Calculated properties

## α-cristobalite SiO2(101) slab with 4.9 single Si–OH groups per square nanometer of surface, reaction Ga-O-H* + AlMe3 → Ga-O-AlMe2* + CH4 (next cycle's ligand exchange; following O-H* + GaMe3 → O-GaMe2* + CH4 and then O-GaMe2* + H2O → O-GaMe(OH)* + CH4 and then O-GaMe(OH)* + H2O → O-Ga(OH)2* + CH4; the grafted Ga is bonded to one O and one OH of the surface), 1.63 nm² cell
RPBE//r²SCAN+rVV10 results
remark: not checked against measurements; the starting surface has a lower form
initial-state adsorption energy ΔE_ads (negative if energetically favourable): -0.57 eV
overall reaction energy ΔE (isolated reactants → isolated products): -1.43 eV
reaction energy at the best site found, after byproduct desorption and relative to the separated reactants: -1.65 eV
reaction energy ΔE from non-interacting reactants to adsorbed products, desorption not included: -1.37 eV
ΔE for desorption of the volatile product: -0.05 eV

## (2×1)-reconstructed Si(100) carrying one F on every dimer atom, etch step (*Si)2(*SiF)GeF + HF(g) → (*Si)2GeF2 + *SiHF (HF breaking the Ge-Si dimer bond; Ge in place of the reacting Si atom), 1.18 nm² cell
HSE06-D3(BJ)//r²SCAN+rVV10 results
remark: not checked against measurements
initial-state adsorption energy E_ads (negative values indicate binding): -0.46 eV